Simulation summary

Fe-Co compound Fe$_{2}$Co$_{3}$ (space group I4/mmm) by r²SCAN => current spin polarisation (positive for majority spin) 76 %, lowest plasma frequency ω$_{p}$ along any direction 6.70 eV, maximum plasma frequency over all directions 6.85 eV, ρλ product 9.3 10⁻¹⁶ Ω m², minimum ρλ over the transport axes 8.3 10⁻¹⁶ Ω m², ρ$_{0λ}$ along the worst transport axis 12.0 10⁻¹⁶ Ω m²
Ge$_{3}$Si (space group P-4m2) by HSE => calculated minimum direct band gap 1.18 eV, calculated band gap in the presence of spin-orbit coupling 0.81 eV, theoretical density 4.61 g/cc, formation energy ΔE$_{cp}$ relative to the most competing phases 11 meV per atom
LiBi (space group P4/mmm), (100) surface by r²SCAN => WF 3.90 eV
Lu2Mn2O7 (space group Fd-3m), (111) surface by r²SCAN (remark: may be polar) => surface energy 1.58 J m⁻²